Simulation summary

Within r²SCAN, the HfPt3–Ge(100) interface is found to have an interface energy of 1.07 J m⁻².
Within r2SCAN with HSE06 band edges, the ReO3–3C-SiC(110) interface (remark: this method failed its lab check) is found to have an n-SBH of 0.86 eV and a p-SBH of 1.36 eV.
In experiments on the interface of InSb with CdTe, the valence band offset is 0.87 eV (InSb's edge is the higher). Within HSE06 + spin-orbit coupling, the interface of InSb with CdTe, strained to InSb (110) is found to have a valence band offset Ev(InSb) − Ev(CdTe) of 0.708 eV, a computed band gap of InSb of 0.077 eV and a computed band gap of CdTe of 1.267 eV.
the 1L-WSSe (S side down)/Ir(111) interface was studied in r2SCAN+rVV10, where its unrelaxed work of separation W_sep equals 1.108 J m⁻², its vertical distance between the monolayer and the surface equals 2.387 Å, its WF of the contact equals 5.636 eV and its vacuum-level shift ΔE_vac upon sheet adsorption equals -1.525 eV.
the ScPt(110) [Pm-3m]/LuS(100) [Fm-3m] interface was studied in r2SCAN+rVV10, where its work of separation W_sep equals 1.51 J m⁻², its shortest interatomic distance across the interface equals 2.72 Å and its contact potential difference Φ(ScPt) − Φ(LuS) equals 1.26 eV.
the GaAs(110) [F-43m]/MnF2(100) [P42/mnm] heterojunction was studied in r2SCAN+rVV10 with HSE06 band edges, where its valence band offset Ev(GaAs) − Ev(MnF2) equals 2.16 eV and its conduction band offset Ec(GaAs) − Ec(MnF2) equals -1.35 eV.
Ba(110) on TiN(110) (rock salt structure) was studied in r2SCAN+rVV10, where its work of separation W_sep equals 2.15 J m⁻², its Wad (capped at 2γ_metal) equals 0.80 J m⁻², its Young's contact angle equals 0 deg and its interface distance d_int equals 2.35 Å.
Within HSE06 + spin-orbit coupling, Si0.75Ge0.25/Ge on Si0.75Ge0.25(001) is found to have a conduction band offset Ec(Ge) − Ec(Si0.75Ge0.25) of 0.348 eV, a valence band offset Ev(Si0.75Ge0.25) − Ev(Ge) of -0.784 eV, a computed band gap of Si0.75Ge0.25 of 1.020 eV and a computed band gap of Ge of 0.583 eV.
Within r²SCAN, Ni in place of Ti at the interface of TiSi(111) on Si(001) (0.56×10¹⁴ per cm²) (remark: another sort of site lies lower; an idealized interface; this method failed its lab check) is found to have an energy to transfer the dopant from the TiSi interior to the interface of -0.94 eV and a change in n-type Schottky barrier height (doped − undoped) of 0.02 eV.
the Sb–AlGaAs2(110) interface was studied in r2SCAN with HSE06 band edges (remark: this method failed a lab check: a barrier's change between two contacts on one III–V crystal; this method failed a lab check: a barrier's change between two nitrides or other such compounds on Si or Ge), where its n-SBH equals 0.79 eV and its p-SBH equals 0.95 eV.
Within r2SCAN+rVV10 with HSE06 band edges, TeO2 on SnS is found to have a conduction band offset Ec(TeO2) − Ec(SnS) of -0.011 eV.
Si→Bi substitution at the ScSi(010)/Si(001) junction interface (1.69·10¹⁴ at./cm²) was studied in r²SCAN (remark: a lone dopant may differ; an idealized interface; this method failed its lab check), where its relative solute energy in bulk ScSi (solute in bulk Si taken as zero) equals -0.39 eV.
amorphous Nb0.9Mg0.1O2.35 on GaN was studied in dielectric-dependent PBE0 (remark: a learned potential made the glass), where its computed energy gap of the insulator equals 5.462 eV.
the PtIn2(111) [Fm-3m]/TaB(010) [Cmcm] interface was studied in r2SCAN+rVV10, where its work of separation W_sep equals 3.40 J m⁻², its shortest interatomic distance across the interface equals 2.35 Å and its contact potential difference Φ(PtIn2) − Φ(TaB) equals -0.13 eV.
Within r2SCAN+rVV10 with HSE06 band edges, Pa-3 PdAs2(111) on P-3m1 La2O2Se(0001) (remark: this method failed a lab check: a barrier's change between two metals on one substrate) is found to have an n-SBH of 1.75 eV and a p-SBH of 1.51 eV.
Within r²SCAN, Sb_Ge at the Al(001)/Ge(001) interface (1.55·10¹⁴ at./cm²) (remark: an idealized interface; this method failed its lab check) is found to have a site energy w.r.t. the main interface site (substitutional, bulk-like Ge) of 0.90 eV, an energy change on moving the solute from the main interface site to a substitutional site in the 6th Ge atomic layer of 0.64 eV, a relative energy (Ge site in the 3rd Ge atomic layer vs. main interface site) of 0.31 eV, a dopant energy on the Ge lattice site in the second Ge atomic layer from the interface, relative to the primary interface site of 0.13 eV, an E(Ge site, 1st atomic layer of Ge) − E(main interface site) of 0.00 eV and a site energy w.r.t. the main interface site (substitutional, bulk-like Al) of 1.20 eV.
Within r2SCAN+rVV10, Nb(110) on TaSi2(11−21) (C40 structure) (remark: this method failed its lab check) is found to have a work of separation W_sep of 4.16 J m⁻², a Wad (capped at 2γ_metal) of 4.16 J m⁻² and a Young's contact angle of 47 deg.
Within r2SCAN+rVV10 with HSE06 band edges, the Y3TaO7(110) [C2221]/V2O5(001) [P21/m] heterojunction is found to have a valence band offset Ev(Y3TaO7) − Ev(V2O5) of 1.66 eV and a conduction band offset Ec(Y3TaO7) − Ec(V2O5) of 3.89 eV.
P4/mmm FePt(001) on Fd-3m MgIn2S4(100) was studied in r2SCAN+rVV10 (remark: this method failed a lab check: work of separation), where its work of separation W_sep equals 2.13 J m⁻².
Within r2SCAN+rVV10 with HSE06 band edges, the LaCuOS(001) [P4/nmm]/GaSb(100) [F-43m] heterojunction is found to have a valence band offset Ev(LaCuOS) − Ev(GaSb) of -0.69 eV and a conduction band offset Ec(LaCuOS) − Ec(GaSb) of 1.56 eV.
Within r2SCAN+rVV10 with HSE06 band edges, P-3m1 SnSe2(0001) on Imma Ca3GeO(110) is found to have a valence band offset Ev(SnSe2) − Ev(Ca3GeO) of -1.27 eV and a conduction band offset Ec(SnSe2) − Ec(Ca3GeO) of -0.61 eV.
the TaB2–Ge(110) interface was studied in r²SCAN, where its interface energy equals 1.41 J m⁻².
the VPd3–AlN(10-10) interface was studied in r²SCAN, where its interface energy equals 2.04 J m⁻².
the CuS2(110) [Pa-3]/MoS2(0001) [R3m] interface was studied in r2SCAN+rVV10, where its shortest interatomic distance across the interface equals 2.91 Å and its dipole potential step across the interface equals 0.03 eV.